Simulation summary

Crystal & System & Functional & Remark & Result \\
\hline
bare tungsten(110) & reaction Ru(tmm)(CO)3 → C7H5O3Ru* + H* (by C-H scission; Ru(tmm)(CO)3 = tricarbonyl(trimethylenemethane)ruthenium) at a full inhibitor layer of butanethiol (bound by BuSH → C4H9S* + ½ H2; 6.1 per nm²), less one molecule per cell,, 10 Pa gas pressure, 1.48 nm² cell & transition-state theory on rev-vdW-DF2//r2SCAN+rVV10 & not checked against measurements; the reference layer relaxed to a lower form; with estimated vibrations & Arrhenius activation energy for reaction from the adsorbed state (250 °C) 1.64 eV; log10 k$_{fwd}$ (k$_{fwd}$ in s⁻¹, adsorbed reactant) at 250 °C -5.5; decadic logarithm of the reverse reaction rate constant, k in s⁻¹, at 250 °C 2.9; log10 of the reaction probability at 250 °C -19.6 \\
native oxide of tungsten, modeled as amorphous WO$_3$ with 4.1 OH per nm² & reaction C4H10O3P* + H* → BuPO3H2 at a full inhibitor layer of butylphosphonic acid (bound by BuPO3H2 + OH* → PC4H10O3* + H2O; 1.4 per nm²), 1.46 nm² periodic slab model & transition-state theory on rev-vdW-DF2//r2SCAN+rVV10 & r2SCAN+rVV10 missed its lab check on layers' densities and losses; one patch of a glass that a learned potential made; the reference surface relaxed to a lower form & log10 of the net turnover frequency in s⁻¹ at 150 °C, neglecting competing reactions -6.3; log10 of the net turnover frequency in s⁻¹ at 250 °C, neglecting competing reactions -1.0; log10 of the net turnover frequency in s⁻¹ at 350 °C, neglecting competing reactions 2.5; log10 of the net turnover frequency in s⁻¹ at 450 °C, neglecting competing reactions 5.0 \\
amorphous HfO2 with 6.7 OH per nm² & reaction [C6H6N]* + GaCl3 → Cl* + [C6H6N]GaCl2 at a full inhibitor layer of aniline (bound by aniline + OH* → C6H6N* + H2O; 4.2 per nm²), 1.19 nm² cell, gas at 10 Pa & transition-state theory on r2SCAN+rVV10 & not checked against measurements; in the adsorbed product the ligand only bridges to the surface; one patch of a glass that a learned potential made; with estimated vibrations & activation energy from the local Arrhenius slope for gaseous product desorption at 250 °C 1.07 eV; log10(ν$_{des}$ / s⁻¹) of the gaseous product at 250 °C 19.7; log10 k in s⁻¹ for the product desorption step at 250 °C 9.4 \\
bare molybdenum(110) & MoF6 adsorbed on a full inhibitor layer of trimethoxy(propyl)silane (bound by Si(nPr)(OMe)3 → SiC5H13O2* + CH2O* + ½ H2; 2.0 per nm²), less one molecule per cell,, 1.54 nm² periodic slab model & transition-state theory on r2SCAN+rVV10 & not checked against measurements; the reference layer relaxed to a lower form; with estimated vibrations & Arrhenius E$_{des}$ for intact molecular desorption at 400 °C 4.89 eV; lg(A/s⁻¹) for desorption of the undissociated molecule, T = 400 °C 16.2; log10 k$_{des}$ (k$_{des}$ in s⁻¹) for desorption of the intact molecule at 250 °C -30.9; log10 k$_{des}$ (k$_{des}$ in s⁻¹) for desorption of the intact molecule at 400 °C -20.4; log10 k$_{des}$ (k$_{des}$ in s⁻¹) for desorption of the intact molecule at 550 °C -13.7 \\
a-SiO$_2$ with a surface OH coverage of 4.1 per nm² & MoO2Cl2 adsorbed on a full inhibitor layer of (dimethylamino)dimethyl(3,3,3-trifluoropropyl)silane (bound by SiMe2(C2H4CF3)(NMe2) + H* → SiC5H10F3* + C2H7N; 2.1 per nm²), 1.45 nm² periodic slab model & r2SCAN+rVV10 & one patch of a glass that a learned potential made; the slab has a lower form & shortest distance from the molecule's Mo to an inhibitor's F 3.17 Å; z(Mo, precursor) − z(top heavy atom, undisturbed layer) -0.8 Å; net QTAIM (Bader) charge of the adsorbed species 0.02 e \\
bare TiN(100) & reaction [C4H9S]* + ZnEt2 → Et* + [C4H9S]ZnEt (ZnEt2 = diethylzinc) at a full inhibitor layer of butanethiol (bound by BuSH → C4H9S* + ½ H2; 5.6 per nm²), less one molecule per cell,, 1.78 nm² cell, gas at 10 Pa & transition-state theory on rev-vdW-DF2//r2SCAN+rVV10 & not checked against measurements; the reference layer relaxed to a lower form; with estimated vibrations & Arrhenius activation energy for reaction from the adsorbed state (250 °C) 0.99 eV; log10 k$_{fwd}$ (k$_{fwd}$ in s⁻¹, adsorbed reactant) at 250 °C 3.7; decadic logarithm of the reverse reaction rate constant, k in s⁻¹, at 250 °C 11.4; activation energy from the local Arrhenius slope for gaseous product desorption at 250 °C 0.60 eV; log10 k in s⁻¹ for the product desorption step at 250 °C 11.6; log10 of the reaction probability at 250 °C -10.4 \\
bare copper(100) & reaction Ru(tmm)(CO)3 → Ru(tmm)(CO)2* + CO* (Ru(tmm)(CO)3 = tricarbonyl(trimethylenemethane)ruthenium) at a full inhibitor layer of butanethiol (bound by BuSH → C4H9S* + ½ H2; 5.9 per nm²), 10 Pa gas pressure, 1.01 nm² cell & transition-state theory on r2SCAN+rVV10 & not checked against measurements; a higher saddle may lie on the way; a product has no bond to the surface, and might desorb; a surface atom is drawn up, over an unknown barrier; an unconfirmed saddle; with estimated vibrations & decadic logarithm of the reverse reaction rate constant, k in s⁻¹, at 250 °C 8.2 \\
hydroxylated hexagonal La2O3(0001), with 10.0 OH per nm² & bis(ethylcyclopentadienyl)ruthenium adsorbed on a full inhibitor layer of aniline (bound by aniline + OH* → C6H6N* + H2O; 3.3 per nm²), 1.20 nm² cell & r2SCAN+rVV10 & the slab has a lower form; the surface has many forms, and lower ones may exist & shortest H···H distance between the molecule and an inhibitor 2.15 Å; z(Ru, precursor) − z(top heavy atom, undisturbed layer) 2.4 Å; net QTAIM (Bader) charge of the adsorbed species -0.01 e \\
chlorine-passivated Si$_{0.5}$Ge$_{0.5}$(100)-(2×1) surface with a single Cl on every dimer atom & reaction Cl* + PH2(tBu) → PH(tBu)* + HCl (PH2(tBu) = (tert-butyl)phosphine), 10 Pa gas pressure, 1.22 nm² cell & transition-state theory on ωB97M-V//r2SCAN+rVV10 & r2SCAN+rVV10 missed its lab check on sticking probabilities; a lower, reacted state exists; one random arrangement of the alloy & Arrhenius activation energy for reaction from the adsorbed state (250 °C) 0.59 eV; log10 k$_{fwd}$ (k$_{fwd}$ in s⁻¹, adsorbed reactant) at 250 °C 7.7; decadic logarithm of the reverse reaction rate constant, k in s⁻¹, at 250 °C 12.9; log10 of the reaction probability at 250 °C -8.0 \\
bare iridium(111) & reaction Ru(EtCp)2 → C14H17Ru* + H* (by C-H scission; Ru(EtCp)2 = bis(ethylcyclopentadienyl)ruthenium), 1.02 nm² periodic slab model & r2SCAN+rVV10 & this method missed its lab check on barriers; a higher saddle may lie on the way; crowded by its periodic images; the adsorbed molecule has a nearly broken bond & activation barrier from the adsorbed state 0.84 eV \\
bare Ru(0001) & reaction Ir(MeCp)(chd) → Ir(MeCp)* + chd* (Ir(MeCp)(chd) = (1,3-cyclohexadiene)(methylcyclopentadienyl)iridium), 1.01 nm² cell & rev-vdW-DF2//r2SCAN+rVV10 & r2SCAN+rVV10 missed its lab check on barriers; crowded by its periodic images; the saddle covers only part of the step & transition-state level, with the zero of energy at the separated reactants -1.78 eV \\
amorphous Si3N4 with 4.3 NH2 and 4.3 NH per nm², carrying the product of N-H* + Ru(cymene)(chd) → N-Ru(cymene)(chd·H)* & reaction Ru(cymene)(chd·H)* + H2 → RuH(cymene)(chd·H)* + H* (with that H on an atom that held the fragment), 1.16 nm² periodic slab model & r2SCAN+rVV10 & its edge-sharing tetrahedra may be unusually reactive; one patch of a glass that a learned potential made; the reference surface relaxed to a lower form; the slab has a lower form; the surface rearranged as it relaxed & length of the new H-N bond in the product 1.03 Å; length of the new Ru-H bond in the product 1.65 Å \\
a-MoO$_3$ with 4.1 OH/nm² (Mo native oxide model) & reaction O-H* + Ru(EtCp)(NC4H4) → O-Ru(EtCp)* + pyrrole (Ru(EtCp)(NC4H4) = (ethylcyclopentadienyl)(pyrrolyl)ruthenium), 10 Pa gas pressure, 1.46 nm² cell & transition-state theory on rev-vdW-DF2//r2SCAN+rVV10 & this method missed its lab check on sticking probabilities; an upper limit; from a constrained structure, not a true saddle; one patch of a glass that a learned potential made; with estimated vibrations & Arrhenius activation energy for reaction from the adsorbed state (250 °C) 0.50 eV; log10 k$_{fwd}$ (k$_{fwd}$ in s⁻¹, adsorbed reactant) at 250 °C 7.9; log10 of the reaction probability at 250 °C 0.0 \\
a-Al$_2$O$_3$ with a surface OH coverage of 7.2 per nm² & reaction O-H* + InCp → O-In* + CpH (InCp = (cyclopentadienyl)indium) at a full inhibitor layer of aniline (bound by aniline + OH* → C6H6N* + H2O; 4.5 per nm²), less one molecule per cell,, 10 Pa gas pressure, 1.11 nm² cell & transition-state theory on ωB97M-V//r2SCAN+rVV10 & not checked against measurements; one patch of a glass that a learned potential made; the slab has a lower form; with estimated vibrations & log10 of the net turnover frequency in s⁻¹ at 150 °C, neglecting competing reactions -5.1; log10 of the net turnover frequency in s⁻¹ at 250 °C, neglecting competing reactions -4.1; log10 of the net turnover frequency in s⁻¹ at 350 °C, neglecting competing reactions -3.4 \\
bare Co(0001) surface relative to amorphous SiO$_2$ with 4.1 OH nm⁻² & initial uptake of (1-ethyl-1,4-cyclohexadiene)(ethylbenzene)ruthenium with no inhibitor, precursor gas at 10 Pa & transition-state theory on optB88-vdW//r2SCAN+rVV10 (no better than guessing on published processes) & r2SCAN+rVV10 missed its lab check on sticking probabilities; first steps on ideal surfaces, not a film's selectivity; one patch of a glass that a learned potential made; the reference surface relaxed to a lower form; the slab has a lower form; this approach missed its lab check on selectivity; uptake on Co(0001) may be too high; uptake on SiO2 is rough & log10[uptake rate on Co(0001) / uptake rate on SiO$_2$] at 150 °C 0.9 \\
bare rhodium(111) & MoCl5 adsorbed on a full inhibitor layer of butanethiol (bound by BuSH → C4H9S* + ½ H2; 7.0 per nm²), 0.99 nm² periodic slab model & transition-state theory on rev-vdW-DF2//r2SCAN+rVV10 & not checked against measurements; its electronic state is in doubt; r2SCAN+rVV10's magnetism here may be an artefact; the adsorbed precursor is ionized, so this holds only at about one per cell; with estimated vibrations & Arrhenius E$_{des}$ for intact molecular desorption at 400 °C 0.75 eV; log10 k$_{des}$ (k$_{des}$ in s⁻¹) for desorption of the intact molecule at 250 °C 9.6; log10 k$_{des}$ (k$_{des}$ in s⁻¹) for desorption of the intact molecule at 400 °C 11.2; log10 k$_{des}$ (k$_{des}$ in s⁻¹) for desorption of the intact molecule at 550 °C 12.2 \\
H-capped germanium (100)-(2×1) surface, one H on each atom of the dimers & reaction Ge-H* + PH2(tBu) → Ge-tBu* + PH3 (PH2(tBu) = (tert-butyl)phosphine), 1.28 nm² periodic slab model & ωB97M-V//r2SCAN+rVV10 & r2SCAN+rVV10 missed its lab check on barriers; from a constrained structure, not a true saddle & activation barrier from the adsorbed state 2.64 eV; transition-state level, with the zero of energy at the separated reactants 2.19 eV \\
Si(110) at 1 ML H coverage (one H on every top-layer Si) & reaction MoOCl4 → MoOCl3* + Cl* (opening one of the surface's Si-Si bonds), 10 Pa gas pressure, 1.25 nm² cell & transition-state theory on r2SCAN+rVV10 & this method missed its lab check on sticking probabilities; a higher saddle may lie on the way; a spin crossing wasn't calculated; a structure isn't fully relaxed; an approximate top, which may be no true saddle; an electron probably moves on adsorption; its electronic state is in doubt; the path runs on past a lower product; the product can fall back, so it assumes a further step that takes 1 s & log10 of the net turnover frequency in s⁻¹ at 150 °C, neglecting competing reactions -18.9; log10 of the net turnover frequency in s⁻¹ at 250 °C, neglecting competing reactions -17.7; log10 of the net turnover frequency in s⁻¹ at 350 °C, neglecting competing reactions -16.9; log10 of the net turnover frequency in s⁻¹ at 450 °C, neglecting competing reactions -16.3 \\
bare cobalt(0001) & reaction MoCl5 → MoCl4* + Cl* at a full inhibitor layer of ethanol (bound by EtOH → C2H5O* + ½ H2; 5.4 per nm²), 10 Pa gas pressure, 1.47 nm² cell & transition-state theory on rev-vdW-DF2//r2SCAN+rVV10 & not checked against measurements; a product has no bond to the surface, and might desorb; from a constrained structure, not a true saddle; the adsorbed precursor is ionized, so this holds only at about one per cell; the product can fall back, so it assumes a further step that takes 1 s; the top may be a constrained point on the way into the layer; with estimated vibrations & log10 of the net turnover frequency in s⁻¹ at 250 °C, neglecting competing reactions -2.4; log10 of the net turnover frequency in s⁻¹ at 400 °C, neglecting competing reactions -4.7; log10 of the net turnover frequency in s⁻¹ at 550 °C, neglecting competing reactions -6.4 \\